First-principles data

Compound & Symmetry & Functional & Result \\
\hline
NbSiO4 & P21 & r²SCAN & ρ 3.93 g cm⁻³; formation energy ΔE_cp relative to the most competing phases 42 meV/atom; E_coh 6.61 eV/atom \\
Ag3PdGaO4 (silver palladium gallium oxide) & P4/nmm, No. 129 & r²SCAN & ρ 7.19 g cm⁻³; formation energy ΔE_cp relative to the most competing phases 225 meV/atom; E_coh 3.59 eV/atom; N(E_F) 0.22 per eV per atom \\
Au2GeMoO6 & P4/nmm, No. 129 & r²SCAN & ρ 7.09 g cm⁻³; formation energy ΔE_cp relative to the most competing phases 272 meV/atom; E_coh 4.47 eV/atom \\
LaNiB (lanthanum nickel boride) & P4/nmm, No. 129 & r²SCAN & ρ 6.24 g cm⁻³; formation energy ΔE_cp relative to the most competing phases 50 meV/atom; E_coh 5.30 eV/atom; N(E_F) 0.55 per eV per atom \\
Sn-Bi compound SnBi & P-3m1, No. 164 & r2SCAN+rVV10 & ρ 7.53 g cm⁻³; E_coh 2.95 eV/atom; N(E_F) 0.117 per eV per atom \\
lithium aluminum disulfide & Pna21, No. 33 & r²SCAN & ρ 2.05 g cm⁻³; E_coh 4.24 eV/atom \\
VNiC (vanadium nickel carbide) & P-1, No. 2 & r²SCAN & ρ 6.92 g cm⁻³; formation energy ΔE_cp relative to the most competing phases 92 meV/atom; E_coh 5.96 eV/atom; N(E_F) 0.69 per eV per atom \\
Ag4RuO5 (silver ruthenium oxide) & P4/mbm, No. 127 & r²SCAN & ρ 7.39 g cm⁻³; E_coh 3.68 eV/atom; N(E_F) 0.219 per eV per atom \\